Formula & Space group & System & Theory & Remark & Result \\
\hline
amorphous indium gallium oxide with an atomic In:Ga ratio of 1:2 & - & Ga atom (bonded to 4 O; 2.45 Å from the defect) at interstitial H (charge -1; as a hydroxyl; nearest metals Ga at 2.3 Å, Ga at 2.5 Å, Ga at 2.5 Å, Ga at 2.6 Å and In at 3.0 Å) & r²SCAN & not checked against measurements; a learned potential made the glass; metals trap two of the electrons, and in HSE06 such forms are almost never as stable as charge +1; includes a lasting rearrangement of the glass; without the cell's charged background, about 0.2 eV higher per unit of positive charge; with the core hole its sign may differ & ΔEB(Ga 1s, initial state) with respect to the pristine-film Ga average -0.20 eV; initial-state gallium 1s core-electron binding energy minus that of the same atom without the defect 0.22 eV \\
amorphous In-Ga-Zn oxide (In:Ga:Zn = 5:1:6) & - & Zn atom (bonded to 4 O; 2.77 Å from the defect) at an O vacancy with one H 2.6 Å away (charge -1; as H on metal; the missing O was bonded to 2 In and 2 Zn; the metals nearest to the vacant site are In at 1.6 Å, In at 1.9 Å, Zn at 2.6 Å, Zn at 2.7 Å and Zn at 2.9 Å) & HSE06 on r2SCAN geometries & such values missed their lab check; a learned potential made the glass; it may ionize in a larger cell; metals trap two of the electrons, and in HSE06 such forms are almost never as stable as charge +1; the sign means little, as η is near 1 & ⁶⁷Zn quadrupolar coupling constant C_Q -27.3 MHz \\
a shorted capacitor of polar (Pca21) Hf0.5Zr0.5O2 (001) between Ti-ended TiN(111) electrodes & - & 8 cation planes thick, ordered alloy, rock-salt TiN strained to fit the film, abrupt single-domain model, polarization counted from cubic fluorite, with 1/2 F added for each outermost cation at its top interface, at the top electrode & PBEsol with a finer k-mesh on r2SCAN+rVV10 geometries & the same calculation in r2SCAN+rVV10 missed its lab check; sensitive to spin; includes any change in the interface's bonding & electron barrier change ΔΦn upon polarization switching (away from the electrode minus toward it) -0.12 eV \\
Rh(acac)(cod) adsorbed on Rh(211) precovered with 7.9 NH per nm² & - & 1.78 nm² cell, acac: acetylacetonate, cod: 1,5-cyclooctadiene & RPBE//rev-vdW-DF2 & the same calculation in rev-vdW-DF2 missed its lab check on clean surfaces & adsorbate binding energy (negative = attractive) 0.47 eV \\
α-SiO₂ (cristobalite) (101) functionalized with 4.9 NH₂ groups per nm² & - & etch step (*O)3Si(NH2) + H2O(g) → (*O)2Si(NH2)(OH) + *OH (H2O breaking the Si-O back bond), 1.63 nm² surface cell & transition-state theory on HSE06-D3(BJ)//r2SCAN+rVV10 with a CCSD(T) cluster correction & r2SCAN+rVV10 missed its lab check on barriers; the surface is metastable, as it has a lower form & log10 of the elementary-step rate per free surface site in s⁻¹ from the gas at p = 1 Torr and T = 25 °C -21.7; log10 of the elementary-step rate per free surface site in s⁻¹ from the gas at p = 1 Torr and T = 250 °C -11.6; log10 of the elementary-step rate per free surface site in s⁻¹ from the gas at p = 1 Torr and T = 600 °C -6.2; log10 of the elementary-step rate constant in s⁻¹ from the adsorbed state at T = 25 °C -18.5; log10 of the elementary-step rate constant in s⁻¹ from the adsorbed state at T = 250 °C -5.7; log10 of the elementary-step rate constant in s⁻¹ from the adsorbed state at T = 600 °C 1.1 \\
Br in place of one Si atom 0.3 Å below the Si-terminated C49-TiSi2(021) surface & - & axes a < c < b, Br relaxes off the site & BEEF-vdW on rescaled rev-vdW-DF2 geometries & the same calculation in rev-vdW-DF2 missed its lab check on pure metals; the real surface would probably be partly covered by its own adatoms & substitution energy of Br for Si (Br referenced to gas-phase HBr minus ½ H₂, Si to solid Si) -0.89 eV; energy of segregation from the corresponding site 5.1 Å deep to this site (negative if favorable) -3.96 eV \\
amorphous indium gallium oxide with an atomic In:Ga ratio of 3:1 & - & O atom (neighbours In at 2.17 Å (which has 5 O), In at 2.27 Å (5 O), In at 2.28 Å (6 O), In at 2.39 Å (5 O); 2.44 Å from the defect) at interstitial H (charge -1; as H on metal; nearest metals In at 1.8 Å, In at 2.1 Å, In at 2.8 Å, In at 2.9 Å and In at 3.5 Å) & r²SCAN & such values missed their lab check; a learned potential made the glass; usually not the lowest form at this charge & nuclear quadrupole coupling constant C_Q of ¹⁷O 2.43 MHz; quadrupole asymmetry parameter η 0.76 \\
bare rutile GeO2(110) & - & etch step *Ge + *OH + HBr(g) → *Ge-Br + H2O(g) (HBr turning OH into H2O; once the site has reacted with 1 HBr), 1.07 nm² cell & r2SCAN+rVV10 & not checked against measurements; sensitive to the slab's thickness & activation energy from the adsorbed state 0.05 eV; TS energy relative to isolated reactants -0.56 eV; ΔE‡_rev (adsorbed products → TS) 0.20 eV \\
ScAl & Pm-3m & Li migration by the vacancy mechanism, on Sc's site, paired with a vacancy of Sc & optB86b-vdW on r2SCAN geometries & the same calculation in r2SCAN missed its lab check; the whole cell distorts, so it may depend on the cell's size; an upper bound & Q at fixed vacancy concentration 1.65 eV \\
an extra Mo atom in amorphous Ta3N5 & - & mean over cells' lowest sites & HSE06 on r2SCAN geometries & not checked against measurements; a learned potential made the glass & (5+/6+) level relative to the valence band maximum 1.42 eV; (4+/5+) level relative to the valence band maximum 1.56 eV; (3+/4+) level relative to the valence band maximum 1.63 eV; (2+/3+) level relative to the valence band maximum 1.80 eV \\
amorphous indium gallium oxide with an atomic In:Ga ratio of 1:5 & - & Ga atom (neighbours O at 1.93, 1.94, 1.98 and 1.99 Å; H at 1.58 Å; nearest metal Ga at 2.85 Å; 1.58 Å from the defect) at interstitial H (charge -1; as H on metal; nearest metals Ga at 1.6 Å, Ga at 2.1 Å, In at 2.9 Å, Ga at 3.0 Å and Ga at 3.0 Å) & r²SCAN & such values missed their lab check; a learned potential made the glass; usually not the lowest form at this charge & NQCC C_Q for Ga-71 11.8 MHz; quadrupole asymmetry parameter η 0.85 \\
amorphous indium gallium oxide with an atomic In:Ga ratio of 1:1 & - & O atom (bonded to 3 In and 1 Ga; 2.33 Å from the defect) at an O vacancy holding one H (charge -1; as H on metal; the missing O was bonded to 3 In and 1 Ga; nearest metals Ga at 1.7 Å, In at 2.0 Å, In at 2.4 Å, In at 2.7 Å and In at 2.9 Å) & LAK on r2SCAN geometries & such values missed their lab check; a learned potential made the glass; the structure isn't a minimum in HSE06; it may ionize in a larger cell; metals trap two of the electrons, and in HSE06 such forms are almost never as stable as charge +1 & nuclear quadrupole coupling constant C_Q of ¹⁷O -1.60 MHz \\